First-principles data

Mg3Ag12Cd3Al2 (space group R32), wavelength: 633, thickness: 10
functional: DFT (PBEsol)
yellowness b*: 1
chroma C*: 1
share of sunlight that a flat surface absorbs: 23 %
transmittance of daylight through a film 10 nm thick: 21 %
width of the hyperbolic range of photon energy: 0.00 eV
contrast of the reflectance between polarisations at 633 nm: 2 points

Nd2ThN3 (neodymium thorium nitride) (space group Immm, #71)
functional: r2SCAN+rVV10
density: 9.13 g/cm³
energy above competing phases: -4 meV/atom
states at Fermi level: 0.21 per eV per atom